Cl/Au(111) with 3.4 Cl atoms nm⁻² adsorbed on the originally clean surface, in-plane supercell area: 0.87 nm2
functional: r2SCAN+rVV10
remark: from a provisional projection
initial-state average ICOHP of the back bonds to Au left unbroken, for surface Au that gains 1 added Cl neighbours: -0.68 eV
⟨ICOHP⟩ of intact Au–Au backbonds, after modification, surface Au with 1 added Cl: -0.66 eV